First-principles data

We ran r²SCAN+rVV10 on HoAu$_{3}$Ga$_{7}$ (01-12) in R-3c and found that its specific surface energy is 1.29 J m⁻².
When PbSn$_{3}$O$_{8}$ in Immm is calculated with Boltzmann equation in r²SCAN, the wave-like tunneling fraction of the lattice thermal conductivity at 300 K from the Boltzmann transport equation with r2SCAN is 1.19 %, the lattice thermal conductivity anisotropy ratio κ$_{max}$/κ$_{min}$ at 300 K (BTE, r2SCAN) is 1.50, the lowest principal lattice thermal conductivity at 300 K from the phonon Boltzmann equation with r2SCAN force constants is 20.73 W/(m·K), the mean fractional phonon linewidth at T = 300 K from r²SCAN Boltzmann transport calculations is 0.90 % and the avg. lattice thermal conductivity (LTC) at 300 K with the r2SCAN meta-GGA is 24.5 W/(m·K).
We ran HSE06 on MnIn$_{2}$F$_{6}$ in Imma and found that its calculated minimum vertical gap between the valence and conduction bands is 3.52 eV and its calculated E$_{g}$ (with SOC) is 3.49 eV.
When ScTa$_{5}$C$_{5}$ in C2/m is calculated with r2SCAN, the E$_{f}$ is -0.75 eV/atom.
When PtSnO$_{4}$ in Cmmm (temperature: 300) is calculated with Boltzmann equation in the hybrid HSE06, the orientationally averaged κ$_{ph}$ at T = 300 K from the BTE with HSE06 force constants is 55.69 W/(m·K), the lattice thermal conductivity along the least conductive direction at 300 K (BTE, HSE06) is 35.40 W/(m·K), the ratio of largest to smallest principal lattice thermal conductivity at 300 K from the phonon Boltzmann equation at the HSE06 level is 2.58, the HSE06-BTE average phonon linewidth normalized by frequency at 300 K is 0.52 % and the wave-like tunneling fraction of κ$_{L}$ at 300 K from the Boltzmann transport equation with HSE06 is 0.29 %.
When Sc$_{4}$GeTe$_{3}$ in Cmmm is calculated with r²SCAN+rVV10, the bulk modulus B$_{0}$ is 71 GPa.
We ran r²SCAN+rVV10 on beta-WB (130) and found that its workfunction is 4.90 eV.
We ran r2SCAN on C$_{6}$Te$_{2}$F$_{12}$ in P2$_{1}$/c and found that its shear modulus G is 4 GPa and its modulus of elasticity in tension is 9 GPa.